DFT results

Compound, Symmetry, System, Theory, Remark, Result
monoclinic Zn2CdSeTe2, "Cm, #8", (010) in-plane biaxial strain of -2.4%, GGA-PBEsol, -, hole conductivity effective mass (directional harmonic mean) 0.185 m₀; energy difference ΔE with respect to the unstrained lattice 9.256 meV atom⁻¹; average of the two in-plane principal stresses (tension taken as positive) -2.224 GPa
triclinic H2ZnSO5, "P-1, #2", "-3.6% (100) biaxial strain, out-of-plane dimension fixed", r²SCAN, -, hole conductivity effective mass (directional harmonic mean) 1.746 m₀; energy difference ΔE with respect to the unstrained lattice 17.49 meV atom⁻¹; average of the two in-plane principal stresses (tension taken as positive) -7.976 GPa
tetragonal GaBP2, "P-4m2, #115", -, r²SCAN, -, hole conductivity effective mass (directional harmonic mean) 0.243 m₀
tetragonal SnZrBa2O6, "P4/mmm, #123", -, GGA-PBEsol, doubtful, hole conductivity effective mass (directional harmonic mean) 1.148 m₀